Relaxed structures from a DFT study of these cases:
- a 2-atom Mn cluster on bare RuAl(110)
- a single Mn adatom on bare RuAl(110)
- a 3-atom Mn cluster on bare RuAl(110)
- a 4-atom Mn cluster on bare RuAl(110)
- a 5-atom Mn cluster on bare RuAl(110)
- a 6-atom Mn cluster on bare RuAl(110)

They can include metastable forms and reference structures, such as a clean host or a free molecule. Learned potentials proposed many of the starting structures, and made any amorphous part.

A slab (Al32MnRu32, net moment 3.5 μB), relaxed in PBEsol with the first 32 atoms held:
65
Lattice="11.9071 0 0 -5.9535 8.4196 0 0 0 24.8" pbc="T T F"
Al 1.488 0 2
Al 4.465 0 2
Al 7.442 0 2
Al 10.419 0 2
Ru 0 2.105 2
Ru 2.977 2.105 2
Ru 5.954 2.105 2
Ru 8.93 2.105 2
Al -1.488 4.21 2
Al 1.488 4.21 2
Al 4.465 4.21 2
Al 7.442 4.21 2
Ru -2.977 6.315 2
Ru 0 6.315 2
Ru 2.977 6.315 2
Ru 5.954 6.315 2
Ru 0 0 4.105
Ru 2.977 0 4.105
Ru 5.954 0 4.105
Ru 8.93 0 4.105
Al -1.488 2.105 4.105
Al 1.488 2.105 4.105
Al 4.465 2.105 4.105
Al 7.442 2.105 4.105
Ru -2.977 4.21 4.105
Ru 0 4.21 4.105
Ru 2.977 4.21 4.105
Ru 5.954 4.21 4.105
Al -4.465 6.315 4.105
Al -1.488 6.315 4.105
Al 1.488 6.315 4.105
Al 4.465 6.315 4.105
Al 1.488 0 6.187
Al 4.481 0 6.156
Al 7.442 0 6.193
Al 10.403 0 6.156
Ru 0.003 2.104 6.205
Ru 2.974 2.104 6.206
Ru 5.955 2.108 6.191
Ru 8.929 2.107 6.191
Al -1.488 4.21 6.183
Al 1.488 4.213 6.18
Al 4.465 4.21 6.183
Al 7.443 4.207 6.181
Ru -2.98 6.316 6.205
Ru 0.001 6.312 6.192
Ru 2.975 6.312 6.191
Ru 5.957 6.316 6.206
Ru 3.001 0.001 8.298
Ru 5.92 0.002 8.263
Ru 11.883 -0.001 8.298
Al -1.479 2.116 8.314
Al 1.487 2.128 8.319
Al 4.457 2.118 8.314
Al 7.443 2.071 8.31
Ru 0.005 4.234 8.26
Ru 2.972 4.233 8.261
Ru 5.959 4.187 8.261
Ru 8.926 4.186 8.261
Al -1.497 6.303 8.314
Al 1.487 6.349 8.31
Al 4.473 6.302 8.314
Al 7.443 6.292 8.319
Ru 3.011 8.418 8.262
Mn 1.489 -0.001 10.122

A slab (Al32MnRu32, net moment 4.3 μB), relaxed in r2SCAN+rVV10 with the first 32 atoms held:
65
Lattice="11.9071 0 0 -5.9535 8.4196 0 0 0 24.8" pbc="T T F"
Al 1.488 0 2
Al 4.465 0 2
Al 7.442 0 2
Al 10.419 0 2
Ru 0 2.105 2
Ru 2.977 2.105 2
Ru 5.954 2.105 2
Ru 8.93 2.105 2
Al -1.488 4.21 2
Al 1.488 4.21 2
Al 4.465 4.21 2
Al 7.442 4.21 2
Ru -2.977 6.315 2
Ru 0 6.315 2
Ru 2.977 6.315 2
Ru 5.954 6.315 2
Ru 0 0 4.105
Ru 2.977 0 4.105
Ru 5.954 0 4.105
Ru 8.93 0 4.105
Al -1.488 2.105 4.105
Al 1.488 2.105 4.105
Al 4.465 2.105 4.105
Al 7.442 2.105 4.105
Ru -2.977 4.21 4.105
Ru 0 4.21 4.105
Ru 2.977 4.21 4.105
Ru 5.954 4.21 4.105
Al -4.465 6.315 4.105
Al -1.488 6.315 4.105
Al 1.488 6.315 4.105
Al 4.465 6.315 4.105
Al 1.488 0 6.2
Al 4.475 0 6.164
Al 7.442 0 6.19
Al 10.409 0 6.164
Ru 0.002 2.108 6.203
Ru 2.975 2.108 6.203
Ru 5.954 2.105 6.196
Ru 8.93 2.105 6.196
Al -1.488 4.21 6.191
Al 1.488 4.215 6.188
Al 4.465 4.21 6.191
Al 7.442 4.205 6.188
Ru -2.978 6.312 6.203
Ru 0.001 6.314 6.196
Ru 2.976 6.314 6.196
Ru 5.955 6.312 6.203
Ru 3.011 0 8.323
Ru 5.928 0 8.286
Ru 8.956 0 8.286
Ru 11.873 0 8.324
Al -1.481 2.115 8.295
Al 1.488 2.106 8.287
Al 4.458 2.116 8.296
Al 7.442 2.075 8.293
Ru 0.007 4.228 8.289
Ru 2.97 4.228 8.289
Ru 5.96 4.192 8.289
Ru 8.924 4.192 8.289
Al -4.465 6.313 8.287
Al -1.496 6.304 8.295
Al 1.488 6.345 8.293
Al 4.473 6.304 8.295
Mn 1.49 0 10.247

A slab (Al32MnRu32, net moment 3.7 μB), relaxed in RPBE with the first 32 atoms held:
65
Lattice="11.9071 0 0 -5.9535 8.4196 0 0 0 24.8" pbc="T T F"
Al 1.488 0 2
Al 4.465 0 2
Al 7.442 0 2
Al 10.419 0 2
Ru 0 2.105 2
Ru 2.977 2.105 2
Ru 5.954 2.105 2
Ru 8.93 2.105 2
Al -1.488 4.21 2
Al 1.488 4.21 2
Al 4.465 4.21 2
Al 7.442 4.21 2
Ru -2.977 6.315 2
Ru 0 6.315 2
Ru 2.977 6.315 2
Ru 5.954 6.315 2
Ru 0 0 4.105
Ru 2.977 0 4.105
Ru 5.954 0 4.105
Ru 8.93 0 4.105
Al -1.488 2.105 4.105
Al 1.488 2.105 4.105
Al 4.465 2.105 4.105
Al 7.442 2.105 4.105
Ru -2.977 4.21 4.105
Ru 0 4.21 4.105
Ru 2.977 4.21 4.105
Ru 5.954 4.21 4.105
Al -4.465 6.315 4.105
Al -1.488 6.315 4.105
Al 1.488 6.315 4.105
Al 4.465 6.315 4.105
Al 4.475 0 6.218
Al 7.442 0 6.248
Al 10.409 0 6.218
Ru 5.954 2.106 6.24
Ru 8.93 2.106 6.24
Al -1.488 4.21 6.243
Al 1.488 4.214 6.24
Al 4.465 4.21 6.243
Al 7.442 4.206 6.24
Ru 0.001 6.314 6.24
Ru 2.976 6.314 6.24
Al 1.488 0 6.258
Ru 0.003 2.105 6.253
Ru 2.974 2.105 6.253
Ru -2.98 6.315 6.253
Ru 5.956 6.315 6.253
Ru 3.004 0 8.434
Ru 5.926 0 8.379
Ru 8.958 0 8.379
Ru 11.88 0 8.435
Al -1.482 2.116 8.409
Al 1.488 2.112 8.408
Al 4.459 2.116 8.41
Al 7.442 2.076 8.404
Ru 0.006 4.228 8.382
Ru 2.971 4.228 8.382
Ru 5.96 4.192 8.382
Ru 8.924 4.192 8.382
Al -1.494 6.303 8.409
Al 1.488 6.344 8.404
Al 4.471 6.303 8.409
Al 7.442 6.308 8.408
Mn 1.489 0 10.362

A slab (Al32Mn2Ru32, net moment 8.1 μB), relaxed in PBEsol with the first 32 atoms held:
66
Lattice="11.9071 0 0 -5.9535 8.4196 0 0 0 24.8" pbc="T T F"
Al 1.488 0 2
Al 4.465 0 2
Al 7.442 0 2
Al 10.419 0 2
Ru 0 2.105 2
Ru 2.977 2.105 2
Ru 5.954 2.105 2
Ru 8.93 2.105 2
Al -1.488 4.21 2
Al 1.488 4.21 2
Al 4.465 4.21 2
Al 7.442 4.21 2
Ru -2.977 6.315 2
Ru 0 6.315 2
Ru 2.977 6.315 2
Ru 5.954 6.315 2
Ru 0 0 4.105
Ru 2.977 0 4.105
Ru 5.954 0 4.105
Ru 8.93 0 4.105
Al -1.488 2.105 4.105
Al 1.488 2.105 4.105
Al 4.465 2.105 4.105
Al 7.442 2.105 4.105
Ru -2.977 4.21 4.105
Ru 0 4.21 4.105
Ru 2.977 4.21 4.105
Ru 5.954 4.21 4.105
Al -4.465 6.315 4.105
Al -1.488 6.315 4.105
Al 1.488 6.315 4.105
Al 4.465 6.315 4.105
Al 1.488 0.001 6.181
Al 4.466 0.001 6.181
Ru 0.002 2.106 6.201
Ru 2.977 2.1 6.186
Ru 5.952 2.106 6.201
Ru 8.93 2.111 6.215
Al -1.476 4.21 6.175
Al 1.506 4.21 6.164
Al 4.447 4.21 6.164
Al 7.43 4.21 6.175
Ru -2.977 6.308 6.215
Ru 0.002 6.314 6.201
Ru 2.977 6.32 6.186
Ru 5.952 6.314 6.201
Al 1.488 8.419 6.182
Al 4.465 8.419 6.181
Ru 0 0 8.26
Ru 2.977 0.023 8.256
Ru 5.954 0 8.26
Al 1.493 2.111 8.317
Al 4.461 2.11 8.317
Al 7.433 2.08 8.308
Al 10.428 2.08 8.309
Ru -2.977 4.21 8.345
Ru 0.024 4.21 8.291
Ru 2.977 4.21 8.257
Ru 5.929 4.21 8.291
Al -4.474 6.339 8.308
Al -1.479 6.34 8.309
Al 1.493 6.309 8.317
Al 4.461 6.309 8.317
Ru 2.977 8.396 8.256
Mn -1.45 4.21 10.187
Mn 7.403 4.21 10.187

A slab (Al32Mn2Ru32, net moment 10.3 μB), relaxed in r2SCAN+rVV10 with the first 32 atoms held:
66
Lattice="11.9071 0 0 -5.9535 8.4196 0 0 0 24.8" pbc="T T F"
Al 1.488 0 2
Al 4.465 0 2
Al 7.442 0 2
Al 10.419 0 2
Ru 0 2.105 2
Ru 2.977 2.105 2
Ru 5.954 2.105 2
Ru 8.93 2.105 2
Al -1.488 4.21 2
Al 1.488 4.21 2
Al 4.465 4.21 2
Al 7.442 4.21 2
Ru -2.977 6.315 2
Ru 0 6.315 2
Ru 2.977 6.315 2
Ru 5.954 6.315 2
Ru 0 0 4.105
Ru 2.977 0 4.105
Ru 5.954 0 4.105
Ru 8.93 0 4.105
Al -1.488 2.105 4.105
Al 1.488 2.105 4.105
Al 4.465 2.105 4.105
Al 7.442 2.105 4.105
Ru -2.977 4.21 4.105
Ru 0 4.21 4.105
Ru 2.977 4.21 4.105
Ru 5.954 4.21 4.105
Al -4.465 6.315 4.105
Al -1.488 6.315 4.105
Al 1.488 6.315 4.105
Al 4.465 6.315 4.105
Al 1.486 0 6.191
Al 4.467 0 6.191
Al 7.44 0 6.191
Al 10.421 0 6.191
Ru 0.005 2.104 6.201
Ru 2.977 2.099 6.191
Ru 5.949 2.104 6.201
Ru 8.93 2.106 6.212
Al -1.484 4.21 6.189
Al 1.508 4.21 6.165
Al 4.446 4.21 6.165
Al 7.437 4.21 6.189
Ru -2.977 6.314 6.212
Ru 0.005 6.315 6.201
Ru 2.977 6.321 6.191
Ru 5.949 6.315 6.201
Ru 0 0 8.292
Ru 2.977 0.014 8.286
Ru 5.954 0 8.292
Al -1.476 2.098 8.281
Al 1.496 2.107 8.3
Al 4.458 2.107 8.3
Al 7.429 2.099 8.281
Ru 0.045 4.21 8.305
Ru 2.977 4.21 8.284
Ru 5.909 4.21 8.305
Al -1.476 6.322 8.281
Al 1.496 6.313 8.3
Al 4.458 6.313 8.3
Al 7.429 6.321 8.281
Ru 2.977 8.406 8.286
Ru -2.977 4.21 8.382
Mn -1.422 4.21 10.294
Mn 7.375 4.21 10.294

A slab (Al32Mn2Ru32, net moment 8.6 μB), relaxed in RPBE with the first 32 atoms held:
66
Lattice="11.9071 0 0 -5.9535 8.4196 0 0 0 24.8" pbc="T T F"
Al 1.488 0 2
Al 4.465 0 2
Al 7.442 0 2
Al 10.419 0 2
Ru 0 2.105 2
Ru 2.977 2.105 2
Ru 5.954 2.105 2
Ru 8.93 2.105 2
Al -1.488 4.21 2
Al 1.488 4.21 2
Al 4.465 4.21 2
Al 7.442 4.21 2
Ru -2.977 6.315 2
Ru 0 6.315 2
Ru 2.977 6.315 2
Ru 5.954 6.315 2
Ru 0 0 4.105
Ru 2.977 0 4.105
Ru 5.954 0 4.105
Ru 8.93 0 4.105
Al -1.488 2.105 4.105
Al 1.488 2.105 4.105
Al 4.465 2.105 4.105
Al 7.442 2.105 4.105
Ru -2.977 4.21 4.105
Ru 0 4.21 4.105
Ru 2.977 4.21 4.105
Ru 5.954 4.21 4.105
Al -4.465 6.315 4.105
Al -1.488 6.315 4.105
Al 1.488 6.315 4.105
Al 4.465 6.315 4.105
Al 1.487 0 6.24
Al 4.466 0 6.24
Al 7.441 0 6.24
Al 10.42 0 6.24
Ru 2.977 2.099 6.237
Al -1.482 4.21 6.242
Al 1.504 4.21 6.219
Al 4.449 4.21 6.219
Al 7.435 4.21 6.242
Ru 2.977 6.321 6.237
Ru 0.003 2.106 6.251
Ru 5.951 2.106 6.251
Ru 8.93 2.111 6.264
Ru -2.977 6.308 6.264
Ru 0.003 6.314 6.251
Ru 5.951 6.314 6.251
Ru 0 0 8.382
Ru 2.977 0.015 8.376
Ru 5.954 0 8.382
Al -1.478 2.092 8.403
Al 1.495 2.108 8.416
Al 4.459 2.107 8.416
Al 7.432 2.092 8.403
Ru 0.032 4.21 8.414
Ru 2.977 4.21 8.372
Ru 5.922 4.21 8.414
Al -4.475 6.328 8.403
Al -1.478 6.328 8.403
Al 1.495 6.312 8.416
Al 4.459 6.312 8.416
Ru 2.977 8.405 8.376
Ru -2.977 4.21 8.504
Mn -1.419 4.21 10.418
Mn 7.373 4.21 10.418

A slab (Al32Mn3Ru32, net moment 3.1 μB), relaxed in PBEsol with the first 32 atoms held:
67
Lattice="11.9071 0 0 -5.9535 8.4196 0 0 0 24.8" pbc="T T F"
Al 1.488 0 2
Al 4.465 0 2
Al 7.442 0 2
Al 10.419 0 2
Ru 0 2.105 2
Ru 2.977 2.105 2
Ru 5.954 2.105 2
Ru 8.93 2.105 2
Al -1.488 4.21 2
Al 1.488 4.21 2
Al 4.465 4.21 2
Al 7.442 4.21 2
Ru -2.977 6.315 2
Ru 0 6.315 2
Ru 2.977 6.315 2
Ru 5.954 6.315 2
Ru 0 0 4.105
Ru 2.977 0 4.105
Ru 5.954 0 4.105
Ru 8.93 0 4.105
Al -1.488 2.105 4.105
Al 1.488 2.105 4.105
Al 4.465 2.105 4.105
Al 7.442 2.105 4.105
Ru -2.977 4.21 4.105
Ru 0 4.21 4.105
Ru 2.977 4.21 4.105
Ru 5.954 4.21 4.105
Al -4.465 6.315 4.105
Al -1.488 6.315 4.105
Al 1.488 6.315 4.105
Al 4.465 6.315 4.105
Al 1.484 0.005 6.189
Al 7.437 0 6.203
Al 10.44 0.01 6.152
Ru 0.002 2.119 6.213
Ru 2.971 2.107 6.215
Ru 5.955 2.091 6.212
Ru 8.924 2.103 6.214
Al -1.502 4.212 6.188
Al 1.483 4.209 6.203
Al 4.487 4.2 6.152
Al 7.437 4.204 6.189
Ru -3.008 6.314 6.158
Ru 0.005 6.314 6.207
Ru 3.004 6.314 6.184
Ru 5.953 6.314 6.184
Al -1.502 8.417 6.188
Al -1.613 6.315 8.199
Al 1.619 6.314 8.212
Ru 2.948 0.011 8.276
Ru 8.999 0.039 8.29
Ru 11.884 0.007 8.257
Al 1.464 2.116 8.343
Al 4.49 2.053 8.347
Al 7.416 2.094 8.341
Al -1.467 2.158 8.343
Ru 3.047 4.169 8.29
Ru 5.931 4.206 8.257
Ru 8.9 4.2 8.28
Al 4.481 6.315 8.327
Al 7.418 6.317 8.308
Ru -0.016 4.287 8.391
Ru -0.016 8.343 8.39
Mn 1.61 4.401 10.175
Mn -0.026 6.317 10.176
Mn 1.609 8.228 10.175

A slab (Al32Mn3Ru32, net moment 3 μB), relaxed in PBEsol with the first 32 atoms held:
67
Lattice="11.9071 0 0 -5.9535 8.4196 0 0 0 24.8" pbc="T T F"
Al 1.488 0 2
Al 4.465 0 2
Al 7.442 0 2
Al 10.419 0 2
Ru 0 2.105 2
Ru 2.977 2.105 2
Ru 5.954 2.105 2
Ru 8.93 2.105 2
Al -1.488 4.21 2
Al 1.488 4.21 2
Al 4.465 4.21 2
Al 7.442 4.21 2
Ru -2.977 6.315 2
Ru 0 6.315 2
Ru 2.977 6.315 2
Ru 5.954 6.315 2
Ru 0 0 4.105
Ru 2.977 0 4.105
Ru 5.954 0 4.105
Ru 8.93 0 4.105
Al -1.488 2.105 4.105
Al 1.488 2.105 4.105
Al 4.465 2.105 4.105
Al 7.442 2.105 4.105
Ru -2.977 4.21 4.105
Ru 0 4.21 4.105
Ru 2.977 4.21 4.105
Ru 5.954 4.21 4.105
Al -4.465 6.315 4.105
Al -1.488 6.315 4.105
Al 1.488 6.315 4.105
Al 4.465 6.315 4.105
Al 7.42 4.215 6.143
Al -1.467 8.415 6.143
Al 1.484 0.005 6.209
Ru 0 2.105 6.212
Ru 3.004 2.105 6.172
Ru 5.954 2.105 6.183
Ru 8.904 2.106 6.172
Al -1.484 4.205 6.209
Al 1.497 4.212 6.185
Al 4.469 4.22 6.194
Ru -2.977 6.315 6.228
Ru -0.004 6.301 6.212
Ru 2.977 6.315 6.199
Ru 5.958 6.328 6.212
Al 1.485 8.41 6.194
Al 4.457 8.418 6.185
Al 1.621 2.116 8.218
Al 10.286 2.094 8.218
Ru 5.902 0.002 8.254
Al 7.426 2.046 8.314
Al 4.481 2.164 8.314
Ru 6.006 4.208 8.254
Ru 8.835 4.214 8.288
Ru 2.98 4.265 8.273
Al -1.474 6.26 8.344
Al 1.448 6.316 8.337
Al 4.506 6.313 8.337
Al -4.48 6.37 8.344
Ru -2.883 8.416 8.288
Ru 2.974 8.365 8.273
Ru -0.026 0.08 8.396
Ru 0.026 4.13 8.396
Mn 1.628 0.128 10.166
Mn 0 2.106 10.167
Mn -1.629 4.083 10.166

A slab (Al32Mn3Ru32, net moment 4.1 μB), relaxed in PBEsol with the first 32 atoms held:
67
Lattice="11.9071 0 0 -5.9535 8.4196 0 0 0 24.8" pbc="T T F"
Al 1.488 0 2
Al 4.465 0 2
Al 7.442 0 2
Al 10.419 0 2
Ru 0 2.105 2
Ru 2.977 2.105 2
Ru 5.954 2.105 2
Ru 8.93 2.105 2
Al -1.488 4.21 2
Al 1.488 4.21 2
Al 4.465 4.21 2
Al 7.442 4.21 2
Ru -2.977 6.315 2
Ru 0 6.315 2
Ru 2.977 6.315 2
Ru 5.954 6.315 2
Ru 0 0 4.105
Ru 2.977 0 4.105
Ru 5.954 0 4.105
Ru 8.93 0 4.105
Al -1.488 2.105 4.105
Al 1.488 2.105 4.105
Al 4.465 2.105 4.105
Al 7.442 2.105 4.105
Ru -2.977 4.21 4.105
Ru 0 4.21 4.105
Ru 2.977 4.21 4.105
Ru 5.954 4.21 4.105
Al -4.465 6.315 4.105
Al -1.488 6.315 4.105
Al 1.488 6.315 4.105
Al 4.465 6.315 4.105
Al 1.489 0.007 6.188
Al 4.462 0.01 6.187
Ru -0.005 2.098 6.21
Ru 2.975 2.121 6.224
Ru 5.958 2.1 6.209
Ru 8.932 2.104 6.197
Al -1.5 4.206 6.173
Al 1.456 4.208 6.177
Al 4.495 4.208 6.173
Al 7.462 4.208 6.164
Ru -2.975 6.323 6.187
Ru -0.029 6.32 6.172
Ru 2.983 6.299 6.207
Ru 5.977 6.316 6.185
Al 1.489 8.418 6.191
Al 4.463 8.416 6.198
Al 1.386 6.325 8.198
Ru 0.01 0.022 8.281
Ru 5.941 0.024 8.274
Al 1.48 2.111 8.334
Al 4.472 2.106 8.339
Al 7.477 2.079 8.339
Al 10.386 2.079 8.341
Ru -2.975 4.214 8.261
Ru -0.042 4.195 8.322
Ru 2.978 4.228 8.299
Ru 6.009 4.181 8.295
Al -4.453 6.32 8.32
Al -1.497 6.322 8.322
Al 4.565 6.317 8.251
Ru -2.98 8.417 8.262
Ru 2.964 8.353 8.342
Mn 4.453 4.406 10.183
Mn 1.535 4.525 10.194
Mn 2.939 6.753 10.22

A slab (Al32Mn3Ru32, net moment 3.5 μB), relaxed in PBEsol with the first 32 atoms held:
67
Lattice="11.9071 0 0 -5.9535 8.4196 0 0 0 24.8" pbc="T T F"
Al 1.488 0 2
Al 4.465 0 2
Al 7.442 0 2
Al 10.419 0 2
Ru 0 2.105 2
Ru 2.977 2.105 2
Ru 5.954 2.105 2
Ru 8.93 2.105 2
Al -1.488 4.21 2
Al 1.488 4.21 2
Al 4.465 4.21 2
Al 7.442 4.21 2
Ru -2.977 6.315 2
Ru 0 6.315 2
Ru 2.977 6.315 2
Ru 5.954 6.315 2
Ru 0 0 4.105
Ru 2.977 0 4.105
Ru 5.954 0 4.105
Ru 8.93 0 4.105
Al -1.488 2.105 4.105
Al 1.488 2.105 4.105
Al 4.465 2.105 4.105
Al 7.442 2.105 4.105
Ru -2.977 4.21 4.105
Ru 0 4.21 4.105
Ru 2.977 4.21 4.105
Ru 5.954 4.21 4.105
Al -4.465 6.315 4.105
Al -1.488 6.315 4.105
Al 1.488 6.315 4.105
Al 4.465 6.315 4.105
Al 1.505 0.008 6.172
Al 4.448 0.006 6.171
Ru 0.002 2.11 6.213
Ru 2.978 2.109 6.199
Ru 5.952 2.107 6.213
Ru 8.93 2.083 6.219
Al -1.495 4.2 6.186
Al 1.493 4.211 6.202
Al 4.461 4.211 6.203
Al 7.448 4.2 6.184
Ru -2.977 6.31 6.186
Ru -0.033 6.311 6.169
Ru 2.977 6.329 6.208
Ru 5.986 6.312 6.169
Al 1.461 8.417 6.177
Al 4.493 8.418 6.176
Al 1.354 6.294 8.201
Al 4.601 6.291 8.204
Ru 0.036 0.025 8.319
Ru 2.977 0.01 8.263
Ru 5.915 0.022 8.317
Al 1.524 2.14 8.342
Al 4.432 2.141 8.344
Al 7.453 2.096 8.337
Al 10.407 2.099 8.337
Ru -2.978 4.219 8.26
Ru -0.026 4.179 8.274
Ru 5.983 4.179 8.271
Al -4.453 6.321 8.322
Al -1.503 6.318 8.321
Ru 2.978 8.381 8.332
Ru 2.976 4.309 8.372
Mn 2.975 6.054 10.165
Mn 1.485 8.127 10.182
Mn 4.469 8.122 10.186

A slab (Al32Mn3Ru32, net moment 4.1 μB), relaxed in PBEsol with the first 32 atoms held:
67
Lattice="11.9071 0 0 -5.9535 8.4196 0 0 0 24.8" pbc="T T F"
Al 1.488 0 2
Al 4.465 0 2
Al 7.442 0 2
Al 10.419 0 2
Ru 0 2.105 2
Ru 2.977 2.105 2
Ru 5.954 2.105 2
Ru 8.93 2.105 2
Al -1.488 4.21 2
Al 1.488 4.21 2
Al 4.465 4.21 2
Al 7.442 4.21 2
Ru -2.977 6.315 2
Ru 0 6.315 2
Ru 2.977 6.315 2
Ru 5.954 6.315 2
Ru 0 0 4.105
Ru 2.977 0 4.105
Ru 5.954 0 4.105
Ru 8.93 0 4.105
Al -1.488 2.105 4.105
Al 1.488 2.105 4.105
Al 4.465 2.105 4.105
Al 7.442 2.105 4.105
Ru -2.977 4.21 4.105
Ru 0 4.21 4.105
Ru 2.977 4.21 4.105
Ru 5.954 4.21 4.105
Al -4.465 6.315 4.105
Al -1.488 6.315 4.105
Al 1.488 6.315 4.105
Al 4.465 6.315 4.105
Al 4.465 4.21 6.141
Al 1.488 0 6.177
Al 7.442 0 6.177
Al 10.419 0.006 6.182
Ru 0.007 2.112 6.209
Ru 2.98 2.1 6.198
Ru 5.951 2.101 6.198
Ru 8.923 2.112 6.21
Al -1.488 4.21 6.156
Al 1.511 4.21 6.185
Al 7.42 4.21 6.185
Ru -2.984 6.308 6.209
Ru 0.007 6.308 6.21
Ru 2.98 6.319 6.198
Ru 5.951 6.32 6.198
Al -1.488 8.414 6.182
Ru 0.009 0.001 8.257
Ru 2.968 0 8.257
Ru 5.962 0 8.256
Ru 8.922 0.001 8.257
Al 1.508 2.102 8.312
Al 4.465 2.076 8.332
Al 7.422 2.102 8.312
Al 10.419 2.075 8.307
Ru -2.97 4.21 8.315
Ru -0.006 4.21 8.315
Ru 3.041 4.21 8.295
Ru 5.89 4.21 8.295
Al -1.488 6.345 8.307
Al 1.509 6.318 8.312
Al 4.465 6.344 8.333
Al 7.422 6.318 8.312
Mn -1.488 4.21 10.246
Mn 1.494 4.21 10.186
Mn 7.437 4.21 10.186

A slab (Al32Mn3Ru32, net moment 3.3 μB), relaxed in r2SCAN+rVV10 with the first 32 atoms held:
67
Lattice="11.9071 0 0 -5.9535 8.4196 0 0 0 24.8" pbc="T T F"
Al 1.488 0 2
Al 4.465 0 2
Al 7.442 0 2
Al 10.419 0 2
Ru 0 2.105 2
Ru 2.977 2.105 2
Ru 5.954 2.105 2
Ru 8.93 2.105 2
Al -1.488 4.21 2
Al 1.488 4.21 2
Al 4.465 4.21 2
Al 7.442 4.21 2
Ru -2.977 6.315 2
Ru 0 6.315 2
Ru 2.977 6.315 2
Ru 5.954 6.315 2
Ru 0 0 4.105
Ru 2.977 0 4.105
Ru 5.954 0 4.105
Ru 8.93 0 4.105
Al -1.488 2.105 4.105
Al 1.488 2.105 4.105
Al 4.465 2.105 4.105
Al 7.442 2.105 4.105
Ru -2.977 4.21 4.105
Ru 0 4.21 4.105
Ru 2.977 4.21 4.105
Ru 5.954 4.21 4.105
Al -4.465 6.315 4.105
Al -1.488 6.315 4.105
Al 1.488 6.315 4.105
Al 4.465 6.315 4.105
Al 4.465 4.21 6.141
Al 1.488 0 6.186
Al 7.442 0 6.186
Al 10.419 0.005 6.19
Ru 0.007 2.109 6.209
Ru 2.98 2.099 6.195
Ru 5.951 2.099 6.195
Ru 8.923 2.109 6.209
Al -1.488 4.21 6.186
Al 1.507 4.21 6.198
Al 7.424 4.21 6.199
Ru -2.984 6.311 6.209
Ru 0.007 6.311 6.209
Ru 2.979 6.321 6.195
Ru 5.951 6.321 6.195
Al -1.488 8.414 6.19
Ru 0.009 0.012 8.281
Ru 8.922 0.012 8.281
Al 1.522 2.116 8.285
Al 4.465 2.059 8.304
Al 7.409 2.116 8.285
Al 10.419 2.101 8.28
Ru 3.067 4.21 8.301
Ru 5.863 4.21 8.302
Al -1.488 6.319 8.28
Al 1.522 6.304 8.285
Al 7.409 6.303 8.285
Al 4.465 6.361 8.304
Ru -2.985 8.407 8.281
Ru 0.009 8.407 8.281
Ru 0.012 4.21 8.357
Ru 8.918 4.21 8.357
Mn -1.488 4.21 10.339
Mn 1.535 4.21 10.289
Mn 7.395 4.21 10.289

A slab (Al32Mn3Ru32, net moment 4.4 μB), relaxed in RPBE with the first 32 atoms held:
67
Lattice="11.9071 0 0 -5.9535 8.4196 0 0 0 24.8" pbc="T T F"
Al 1.488 0 2
Al 4.465 0 2
Al 7.442 0 2
Al 10.419 0 2
Ru 0 2.105 2
Ru 2.977 2.105 2
Ru 5.954 2.105 2
Ru 8.93 2.105 2
Al -1.488 4.21 2
Al 1.488 4.21 2
Al 4.465 4.21 2
Al 7.442 4.21 2
Ru -2.977 6.315 2
Ru 0 6.315 2
Ru 2.977 6.315 2
Ru 5.954 6.315 2
Ru 0 0 4.105
Ru 2.977 0 4.105
Ru 5.954 0 4.105
Ru 8.93 0 4.105
Al -1.488 2.105 4.105
Al 1.488 2.105 4.105
Al 4.465 2.105 4.105
Al 7.442 2.105 4.105
Ru -2.977 4.21 4.105
Ru 0 4.21 4.105
Ru 2.977 4.21 4.105
Ru 5.954 4.21 4.105
Al -4.465 6.315 4.105
Al -1.488 6.315 4.105
Al 1.488 6.315 4.105
Al 4.465 6.315 4.105
Al 1.488 0 6.235
Al 7.442 0 6.235
Al 10.419 0.006 6.24
Ru 2.98 2.101 6.247
Ru 5.951 2.101 6.247
Al -1.488 4.21 6.233
Al 4.465 4.21 6.198
Ru 2.98 6.319 6.247
Ru 5.951 6.319 6.247
Al -1.488 8.413 6.24
Ru 0.007 2.113 6.259
Ru 8.924 2.113 6.259
Al 1.506 4.21 6.251
Al 7.425 4.21 6.251
Ru -2.984 6.307 6.259
Ru 0.007 6.307 6.259
Ru 0.009 0.007 8.373
Ru 8.922 0.007 8.373
Al 1.514 2.11 8.405
Al 4.465 2.07 8.429
Al 7.417 2.11 8.405
Al 10.419 2.091 8.399
Ru 3.046 4.21 8.414
Ru 5.884 4.21 8.414
Al -1.488 6.329 8.399
Al 1.514 6.31 8.405
Al 7.417 6.31 8.405
Al 4.465 6.35 8.429
Ru -2.985 8.413 8.373
Ru 0.009 8.413 8.373
Ru 0.005 4.21 8.467
Ru 8.926 4.21 8.467
Mn 1.518 4.21 10.414
Mn 7.412 4.21 10.414
Mn -1.488 4.21 10.474
